Calculated properties

Formula; System; Method; Remark; Result
β-Si3N4(0001) functionalized with 6.0 NH2 and 6.0 NH per square nanometer; "reaction N-H* + N-Si(NH2)3* → (N)2Si(NH2)2* + NH3 (condensation; following N-H* + SiCl4 → N-SiCl3* + HCl and then N-SiCl3* + NH3 → N-SiCl2(NH2)* + HCl and then N-SiCl2(NH2)* + NH3 → N-SiCl(NH2)2* + HCl and then N-SiCl(NH2)2* + NH3 → N-Si(NH2)3* + HCl; the grafted Si is bonded to one NH of the surface), lateral cell size 1.50 nm²"; transition-state theory on HSE06-D3(BJ)//r2SCAN+rVV10 with a CCSD(T) cluster correction; "not checked against measurements; a higher saddle may lie on the way"; "lg(k/s⁻¹) for passage through the transition state at 100 °C -17.6; lg(k/s⁻¹) for passage through the transition state at 200 °C -11.4; lg(k/s⁻¹) for passage through the transition state at 300 °C -7.4; lg(k/s⁻¹) for passage through the transition state at 400 °C -4.6"
amorphous In-Zn-O with In:Zn = 2:1; "O atom (neighbours In at 2.14 Å (which has 5 O), In at 2.17 Å (6 O), In at 2.19 Å (5 O), In at 2.25 Å (5 O); 2.91 Å from the defect) at an O vacancy (charge +2; the missing O was bonded to 2 In and 2 Zn; nearest metals Zn at 2.0 Å, In at 2.2 Å, Zn at 2.3 Å, In at 2.4 Å and In at 3.6 Å)"; r2SCAN ΔSCF; "not checked against measurements; a learned potential made the glass; includes a lasting rearrangement of the glass; without the cell's charged background, about 0.2 eV higher per unit of positive charge"; core-electron binding energy shift ΔCEBE of O 1s from the O mean in the defect-free film 0.68 eV